hybrid DFT (HSE06) gives a Si dangling bond (backed by three C) with added F near the interface of nitrided SiO2 on the polar faces of 4H-SiC (0.7 Å into the 4H-SiC from interface 1, the Si face, (0001), of 4H-SiC against nitrided SiO2) (remark: one site in one model; shallow levels aren't counted; a lower structure may be missing) an equilibrium defect charge for any Fermi-level position in the band gap of 4H-SiC of 0.00 e.